Calculated properties

We ran HISS on a (11-20)-oriented surface of RaGaAs (radium gallium arsenide) (P3m1) (8.7 Å thin film) and found that its ionization potential is 3.3 eV.
We ran r²SCAN on the Ta-Nb-W compound Ta4Nb5W (Amm2) and found that its DOS within ~0.4 eV of E_F is 1.234 states/eV per atom and its formation energy referenced to the I4/mmm phases of Ta2W3 and Ta2Nb3 is 7.05 meV atom⁻¹.
We ran PBEsol+D3(BJ) on the (11-20) surface of In4P3As (R3m) (8.4 Å film) (remark: doubtful: it includes the strain energy of another functional's geometry) and found that its γ_surf is 0.9 J/m2.
We ran r²SCAN on AsBi2La8Sb3Te2 (P-1) and found that its V/N is 35 Å3/atom.
When CaCuPtO4 (calcium copper platinum oxide) (Imma) is calculated with r²SCAN, the calculated largest energy gap near the Fermi level is 0.867 eV and the calculated HOMO-LUMO gap is 0.867 eV.
When the (100) surface of MgZrRh (P4/nmm) (6.5 Å film) is calculated with HSE, the DOS within ~0.2 eV of E_F is 0.477 states/eV per atom.
We ran PBEsol+DMFT on Fe3CoB4 (iron cobalt boride) (Cm) and found that its calculated band gap E_g is 0.0 eV.
When a (1 0 0)-oriented surface of Mn-Fe-Al compound MnFeAl2 (I-4m2) (5.4 Å thin film) is calculated with GGA-PBEsol, the γ_surf is 2.2 J/m2.
We ran LDA on a (1 1 0)-oriented surface of Fe-Pt compound FePt5 (P4/mmm) (7.7 Å thin film) (remark: doubtful: it includes the strain energy of another functional's geometry) and found that its γ_surf is 2.7 J/m2.
When AgAu3Al4O8 (silver gold aluminum oxide) (Imm2) is calculated with GGA-PBEsol, the average electron effective mass is 0.60 m_e.
When the Nb-Cu-Al compound Nb2CuAl3 (P63/mmc) is calculated with GGA-PBEsol, the E_form is -0.4 eV per atom.
When P substituting for S (site 1 of 2) in GaAlS3 (R32) (1 in 24) is calculated with HSE, the energy of substitution is 2.4 eV.
When a (1 0 0)-oriented surface of SrPt2InSb (strontium platinum indium antimonide) (P21/m) (9.4 Å thin film) is calculated with HSE12s+SOC, the work function φ is 3.9 eV.
We ran HSE on a neutral S vacancy (site 2 of 2) in Sc5PS4 (Immm) (30-atom cell, from the pure elements) (remark: doubtful: it includes the strain energy of another functional's geometry) and found that its E_form is 4.0 eV.
When CdHg2O6Se (P-1) is calculated with HSE, the E_form is -0.7 eV per atom.
We ran r²SCAN on a neutral tellurium self-interstitial in CdHg2SeTe2 (Imm2) (30-atom simulation cell, with respect to the elemental phases) and found that its E_form is 1.2 eV.
When Ti4MoN4 (titanium molybdenum nitride) (I4/m) is calculated with HSE, the calculated band gap E_g is 0.0 eV.
We ran AM05 on a (11-20) film of HgSnBi2 (about 9 Å thick ({110} on the underlying cubic axes), with Zn for the outermost Hg) (remark: doubtful) and found that its DOS within ~0.2 eV of E_F is 0.555 states/eV per atom.
We ran HISS on Cd6S5Se (P2/m) and found that its calculated largest energy gap near the Fermi level is 1.246 eV and its calculated HOMO-LUMO gap is 1.246 eV.
When a (11-20)-oriented surface of Cu-In-Sn compound Cu6InSn (P-6m2) (10.9 Å thin film) is calculated with HSE, the DOS within ~0.2 eV of E_F is 0.275 states/eV per atom.
When Ba2BiCaN (P4/mmm) is calculated with r²SCAN, the a is 5.566 Å, the cell length c is 4.976 Å, the volumetric mass density is 5.792 g/cm3, the average nearest-neighbor distance ⟨d_NN⟩ is 2.855 Å and the average distance from Ca to its 2 nearest neighbors is 2.488 Å.
We ran PBEsol+DMFT on neutral antisite hafnium on the titanium sublattice in ordered Hf0.25Zr0.5Ti0.25N (I-4m2) (32-atom host supercell) and found that its largest screened d-shell local moment in the paramagnetic phase is 0.187 μ_B and its largest instantaneous d-electron local moment is 1.460 μ_B.
We ran GGA-PBEsol on ordered Hf0.5Zr0.5As0.5P0.5 (R3m) and found that its V/N is 19 Å3/atom.
When Ba6MoWO12 (R-3) is calculated with HSE, the calculated band gap E_g is 3.8 eV.
We ran HSE on neutral antisite titanium on the hafnium sublattice in Hf-Ti-Rh compound Hf2Ti3Rh (R-3m) (24-atom host supercell) and found that its DOS within ~0.4 eV of E_F is 1.004 states/eV per atom.
We ran GGA-PBEsol on ordered Sc0.5In0.375Al0.125N (R3m) and found that its Hill-averaged shear modulus G_H is 120.9 GPa, its Young's modulus E in the Hill approximation is 303.0 GPa, its elastic constant C11 is 391.4 GPa and its elastic constant C12 is 125.6 GPa.
When a (1 1 0)-oriented surface of Mn-Ru-Sn compound Mn2RuSn (F-43m) (4.3 Å thin film) is calculated with GGA-PBEsol, the calculated band gap E_g is 0.0 eV.
We ran HSE on AlB2N2P (I-4m2) and found that its E_form is -0.7 eV per atom.
We ran r²SCAN on substitutional cobalt on the nickel site (site 1 of 3) in Ca2Ni3P4 (calcium nickel phosphide) (P-4m2) (sublattice concentration 1/12) and found that its energy of substitution is 0.4 eV.
We ran HSE on substitutional vanadium on the magnesium site in chalcopyrite GeMgP2 (sublattice concentration 1/8) (remark: doubtful: it includes the strain energy of another functional's geometry) and found that its energy of substitution is 0.8 eV.
We ran r²SCAN on a (1 1 0)-oriented surface of Mn-Pt-Cu-Al compound MnPtCuAl (F-43m) (10.6 Å thin film) and found that its work function φ is 4.6 eV.
We ran OFR2 on I substituting for Se in CaLa2Se4 (I-42d) (1 in 16) (remark: doubtful: it includes the strain energy of another functional's geometry) and found that its energy of substitution is 1.7 eV.